First-principles data

| compound | space group | system | functional | shear elastic modulus [GPa] | Young's modulus [GPa] |
|---|---|---|---|---|---|
| Sc2Ni3CuSi4 | P-4m2 | - | r2SCAN | 67.3 | 176 |
| Al4 Co1 Hf1 Zn1 | P4/mmm | - | r2SCAN | 87 | 212 |
| H2 Mg8 O9 | Cm | - | r2SCAN+rVV10 | 103 | 248 |
| F4 Ti1 | I4/mmm | - | r2SCAN+rVV10 | 51.5 | 121 |
| Ga1 Pt1 Sc1 | Pnma | - | r2SCAN | 37 | 103 |
| Al1 Au1 S2 | R$\bar{3}$m | - | r2SCAN | 33 | 88 |
| Cs4 Ni1 O4 Pd1 | C2/m | - | r2SCAN+rVV10 | 28 | 74 |
| Ga1 Pt1 Zn1 | P4/nmm | - | r2SCAN | 13.1 | 38 |
| Ni2 Pt1 Rh1 Zn4 | I4/mmm | - | r2SCAN | 74 | 196 |
| H1 Mg1 O4 Ta1 | Pm | - | r2SCAN | 87 | 214 |
| Al1 As1 Hg3 Te3 | R3m | - | r2SCAN+rVV10 | 14 | 39 |
| Gd1 N4 Nb1 V1 | Amm2 | - | r2SCAN | 136 | 335 |
| F8 Ge1 Th1 | P2$_1$/m | - | r2SCAN+rVV10 | 26 | 67 |
| Ga(SO4)F | C2/c | - | r2SCAN+rVV10 | 55 | 137 |
| Ag1 O1 | P4$_2$/mmc | NSP calculation | PBE | 12 | 36 |
| UNBr | P4/nmm | - | r2SCAN+rVV10 | 38 | 91 |